* CdZrBr₆ (P3̄1c): HSE06 calculated least direct gap 3.62 eV, calculated band gap with spin-orbit coupling 3.48 eV, calculated least direct gap with spin-orbit coupling 3.48 eV
* CaLaNi (Immm): r²SCAN+rVV10 nearest neighbours (Ni–Ni) 2.54 Å, nearest neighbours (La–Ni) 2.84 Å, nearest neighbours (Ca–Ni) 2.91 Å
* NiCrF₆ (R3̄): HSE06 sizes of the largest moments within atomic spheres (Ni) 1.77 μB, sizes of the largest moments within atomic spheres (Cr) 1.63 μB
* YZrPb (P4/nmm): r2SCAN mean Bader charge (Y) 1.57 e, mean Bader charge (Zr) 0.46 e, mean Bader charge (Pb) -2.04 e
* Sr₄Ag₃In (Pmm2): r2SCAN elastic constant (C11) 34.1 GPa, elastic constant (C12) 25.6 GPa, elastic constant (C13) 20.3 GPa, elastic constant (C22) 44.6 GPa, elastic constant (C23) 26.5 GPa, elastic constant (C33) 41.6 GPa
* LaMnRhSi₂ (I4̄m2): r2SCAN mean Bader basin volume (La) 20.5 Å³, mean Bader basin volume (Mn) 12.8 Å³, mean Bader basin volume (Rh) 20.2 Å³, mean Bader basin volume (Si) 17.7 Å³
* Cs2BaP2O7 (P21/c): r2SCAN mean electron effective mass 0.50 m_e
* Nb₆NiRh (Pm3̄): r2SCAN absorption of a small sphere in water (400 to 700 nm) 8.8 μm²/μm³, absorption of a small sphere in water (700 to 1350 nm) 2.6 μm²/μm³
* K₃Tl₄InBr₈ (R3̄m): r²SCAN+rVV10 band centre from the valence band top (filled shells, In 5s) -2.80 eV, electrons per atom (filled shells, In 5p) 0.9, electrons per atom (filled shells, Br 4p) 5.5, band centre from the valence band top (filled shells, Br 4p) -2.66 eV
* Y3Fe4Ge4 (C2/m): r2SCAN formation energy -0.52 eV/atom
* Sr₂Au₆Al₃ (R3̄c): r2SCAN formation energy -0.70 eV/atom
* Pd4Cu3Au2 (C2/m): r2SCAN states at the Fermi level 0.48 per eV per atom